DFT results

formula & functional & d_min (film–substrate) [Å] & interface dipole potential [eV] \\
\hline
K2PtCl4(001) [P4/mmm] covered by TiN(100) [Fm-3m] & r2SCAN+rVV10 & 2.63 & 1.27 \\
AlInAs2(100) [P-4m2] [zincblende (110)] covered by VNi3(101) [I4/mmm], lattice match 2 & r2SCAN+rVV10 & 2.28 & -0.0281 \\
P63/mmc AuSn(10-11) on C2/m HgCdO2(100) & r2SCAN+rVV10 & 2.00 & -0.308 \\
InS(101) [Pnnm] covered by Tl(0001) [P63/mmc] & r2SCAN+rVV10 & 3.01 & -0.861 \\